Zr2CO [P4mm] (on the lattice of Zr2CN) was studied in r2SCAN, where its DOS within ~0.4 eV of E_F equals 0.305 states/eV per atom.
Within PBEsol, CuNi₂MnN [P4/mmm, tetragonal] (remark: not the ground state) is found to have a DOS within ~0.4 eV of E_F of 0.799 states/eV per atom, a spin polarization P close to the Fermi level of -14.01 % and a maximum local spin moment of 2.575 μB.
TiMoHfN₃ [P3̄m1, trigonal] was studied in HSE06, where its DOS within ~0.4 eV of E_F equals 0.377 states/eV per atom.
Within r2SCAN, GaSc [P2₁/m, monoclinic] is found to have a DOS within ~0.4 eV of E_F of 0.697 states/eV per atom.
Pt₄Ni₃Al [I4/mmm, tetragonal] was studied in LDA, where its DOS within ~0.4 eV of E_F equals 1.349 states/eV per atom and its maximum local spin moment equals 0.000 μB.
Within r²SCAN+SOC, Cu5Au [P2/m] is found to have a DOS within ~0.4 eV of E_F of 0.292 states/eV per atom.
Within HSE12+SOC, GaAl₃Ta₄Zr₄ [Amm2, orthorhombic] is found to have a DOS within ~0.4 eV of E_F of 0.594 states/eV per atom.
Within HSE12s, TaGeAs [P3₂12, trigonal] is found to have a DOS within ~0.4 eV of E_F of 0.360 states/eV per atom, a G_Hill of 87.34 GPa, a modulus of elasticity (Hill average) of 222.4 GPa, a frequency of the highest optical mode at Γ in the computed cell of 244.4 1/cm, a ν (Hill average) of 0.273 and a longitudinal sound speed in the polycrystalline material of 4.993 km s⁻¹.